First-principles data

Mg diffusion along the coincidence interface of Cu(111) with N-terminated wurtzite AlN(000-1), matched at 13:9 surface cells, rotated by 13.9°, AlN strained by -2.2% and -2.2% by r²SCAN (remark: this method missed its lab check; an idealized interface; the cell's two interfaces act on each other across the thin layer) -> activation energy for migration of the Mg–vacancy pair on Cu sites along [-101] 1.66 eV, activation energy for migration of the Mg–vacancy pair on Cu sites along [1-21] 1.66 eV, Em of the Mg interstitial/interstitialcy along [-101] 1.29 eV, Em of the Mg interstitial/interstitialcy along [1-21] 1.29 eV